Computed values

At the DFT (r2SCAN) level, a silver-on-scandium substitution (Ag_Sc) in wolframite-type scandium tantalate [P2/c, monoclinic] (12.5% Ag) shows a net spin moment of the cell of 2 μB and a largest spin moment on one atom of 0.810 μB.
According to DFT (r2SCAN), a neutral vacancy on the thallium sublattice (V_Tl) in TlBi₂Cl₇ [P1̄, triclinic] (40-atom cell) has a net spin moment of the cell of 1.002 μB and a largest spin moment on one atom of 0.303 μB.
At the DFT-PBEsol level, Sb substituting for S (site 1 of 2) in a sheet of ZrS2Br2 (8.33% Sb) shows a net spin moment of the cell of 1 μB and a largest spin moment on one atom of 0.170 μB.
According to DFT (LDA), a cesium-on-potassium substitution (Cs_K) in potassium hexafluoroiridate(IV) [P3̄m1, trigonal] (1 in 6) has a net spin moment of the cell of 3 μB and a largest spin moment on one atom of 0.646 μB.
According to DFT-PBEsol, Cr substituting for Ag in chalcopyrite AgInS2 [I-42d] (1 in 8) (remark: doubtful: the moment doesn't fit the electron count, so bands are partly filled on this k-mesh) has a net spin moment of the cell of 4.817 μB and a largest spin moment on one atom of 3.637 μB.
At the DFT (r2SCAN) level, a cadmium-on-gadolinium substitution (Cd_Gd) in M-type gadolinium tantalate [C2/c, monoclinic] (1 in 4) (remark: doubtful: the cell isn't fully relaxed) shows a net spin moment of the cell of 20 μB and a largest spin moment on one atom of 6.926 μB.
According to DFT-PBEsol, an iron-on-zinc substitution (Fe_Zn) in wolframite-type zinc molybdate (1 in 4) has a net spin moment of the cell of 4 μB and a largest spin moment on one atom of 3.404 μB.
At the DFT-PBEsol level, a manganese-on-tin substitution (Mn_Sn) in LiNbO3-type zinc metastannate (1 in 8) shows a net spin moment of the cell of 3 μB and a largest spin moment on one atom of 2.555 μB.
At the TM level, a cobalt-on-tungsten substitution (Co_W) in strontium tungstate [C2/c, monoclinic] (1 in 4) shows a net spin moment of the cell of 1 μB and a largest spin moment on one atom of 0.468 μB.
According to DFT (r2SCAN), a selenium-on-phosphorus substitution (Se_P) in K₃BP₂ [C2/c, monoclinic] (1 in 8) (remark: doubtful: the cell isn't fully relaxed) has a net spin moment of the cell of 1 μB and a largest spin moment on one atom of 0.230 μB.
According to r2SCAN+D3(BJ), a silver-on-cadmium substitution (Ag_Cd) (site 3 of 5) in Cd₅ZnS₅Te [P3m1, trigonal] (1 in 20) (remark: doubtful: the moment doesn't fit the electron count, so bands are partly filled on this k-mesh) has a net spin moment of the cell of 0.552 μB and a largest spin moment on one atom of 0.057 μB.
According to DFT (r2SCAN), a zinc-on-aluminum substitution (Zn_Al) in antiperovskite Y₃AlC (1 in 8) (remark: doubtful) has a net spin moment of the cell of 0.482 μB and a largest spin moment on one atom of 0.132 μB.